formula & symmetry & case & method & remark & work function [eV] \\
\hline
AlPt$_2$Mn & - & slab model of the (110) surface, with a thickness of about 12 Å & r²SCAN & not the ground state & 4.72 \\
TaW3 & - & (010) film, about 9 Å thick ({110} on the underlying cubic axes), with Mo for the outermost Ta & SCAN+rVV10 & - & 4.88 \\
Ti2AlO5 & Cmcm & (001) surface, 19.3 Å film & optPBE-vdW & - & 3.63 \\
HfPtPd2 & I4/mmm & (100) surface, 9.9 Å film & GGA-PBEsol & - & 4.39 \\
tetragonal diiron silicide (110) & P4/mmm & 7.8-Å-thick slab & r²SCAN & doubtful & 4.70 \\
Ni2CuAl & I-4m2 & (100) surface, 5.3 Å film & MGGAC & - & 4.73 \\
monoclinic AuIrTi (100) & C2/m & 17.4-Å-thick slab & GAM & - & 4.63 \\
tetragonal Al$_3$Ru$_4$W (100) & I4/mmm & 8.5-Å-thick slab & r²SCAN+SOC & - & 4.87 \\